Calculated properties

[scalar-relativistic CCSD(T)] an isolated pair of neutral Hf and Hg atoms, lowest electronic state found, relative to the separate atoms (remark: not checked against measurements; lacks spin-orbit coupling, which matters here): interatomic potential at 1.1 Å = 198.5 eV, interatomic potential at 1.2 Å = 127.9 eV, interatomic potential at 1.3 Å = 83.83 eV, interatomic potential at 1.4 Å = 55.75 eV, interatomic potential at 1.5 Å = 37.55 eV, interatomic potential at 1.6 Å = 25.59 eV